{"formula": "amorphous phase of InGaZnO4 (270 K/ps quench)", "case": "Ga atom (neighbours O at 1.78, 1.86 and 1.90 Å; H at 1.60 Å; nearest metal Zn at 3.02 Å; 1.6 Å from the defect) at an O vacancy holding one H (charge +1; as H on metal; the missing O was bonded to 2 In and 2 Ga; nearest metals Ga at 1.9 Å, In at 2.2 Å, Ga at 2.6 Å, In at 2.8 Å and In at 3.5 Å)", "xc": "HSE06 on r2SCAN geometries", "remark": "such values missed their lab check; a learned potential made the glass", "⁷¹Ga quadrupolar coupling constant C_Q [MHz]": -26.5, "η_Q": 0.53}
{"formula": "Ga2O3 (amorphous)", "case": "Ga atom (bonded to 4 O; to 5 O without the defect; 2.44 Å from the defect) at an O vacancy (charge +2; the missing O was bonded to 4 Ga; nearest metals Ga at 1.9 Å, Ga at 2.1 Å, Ga at 2.4 Å, Ga at 2.6 Å and Ga at 3.1 Å)", "xc": "HSE06 on r2SCAN geometries", "remark": "such values missed their lab check; a learned potential made the glass", "⁷¹Ga quadrupolar coupling constant C_Q [MHz]": 14.7}
{"formula": "Ga-Zn-O in the amorphous phase (Ga:Zn at. ratio 1:1)", "case": "Ga atom (bonded to 4 O; to 5 O without the defect; 3.67 Å from the defect) at interstitial H (charge +1; as a hydroxyl; nearest metals Zn at 2.4 Å, Zn at 2.4 Å, Zn at 2.5 Å, Ga at 2.6 Å and Ga at 2.7 Å)", "xc": "LAK on r2SCAN geometries", "remark": "such values missed their lab check; a learned potential made the glass; includes a lasting rearrangement of the glass", "⁷¹Ga quadrupolar coupling constant C_Q [MHz]": 11.0}
{"formula": "amorphous Ga-Zn oxide (Ga:Zn = 5:1)", "case": "Ga atom (neighbours O at 1.84, 1.87 and 1.88 Å; H at 1.52 Å; nearest metal Zn at 2.94 Å; 1.52 Å from the defect) at an O vacancy holding one H (charge -1; as H on metal; the missing O was bonded to 3 Ga; nearest metals Ga at 1.5 Å, Ga at 1.7 Å, Ga at 2.1 Å, Ga at 3.2 Å and Ga at 3.4 Å)", "xc": "HSE06 on r2SCAN geometries", "remark": "such values missed their lab check; a learned potential made the glass; metals trap two of the electrons, and in HSE06 such forms are almost never as stable as charge +1", "⁷¹Ga quadrupolar coupling constant C_Q [MHz]": -23.9, "η_Q": 0.53}
{"formula": "amorphous 4:2:3 indium-gallium-zinc oxide", "case": "Ga atom (bonded to 5 O at 1.83 to 2.01 Å), no defects, quench #5", "xc": "HSE06 on r2SCAN geometries", "remark": "such values missed their lab check; a learned potential made the glass", "⁷¹Ga quadrupolar coupling constant C_Q [MHz]": 9.5}
{"formula": "amorphous 1:3:2 indium-gallium-zinc oxide", "case": "Ga atom (bonded to 4 O at 1.85 to 1.88 Å) (the higher in coupling of 2 such), no defects, quench #7", "xc": "LAK on r2SCAN geometries", "remark": "such values missed their lab check; a learned potential made the glass", "⁷¹Ga quadrupolar coupling constant C_Q [MHz]": 15.8}
{"formula": "amorphous In-Ga-Zn oxide (In:Ga:Zn = 2:1:1)", "case": "Ga atom (bonded to 4 O at 1.83 to 1.87 Å), defect-free, quenched sample 2", "xc": "LAK on r2SCAN geometries", "remark": "such values missed their lab check; a learned potential made the glass", "⁷¹Ga quadrupolar coupling constant C_Q [MHz]": -11.5}
{"formula": "amorphous 1:1:2 indium-gallium-zinc oxide", "case": "Ga atom (bonded to 4 O at 1.83 to 1.95 Å), no defects, quench #3", "xc": "HSE06 on r2SCAN geometries", "remark": "such values missed their lab check; a learned potential made the glass", "⁷¹Ga quadrupolar coupling constant C_Q [MHz]": -28.2}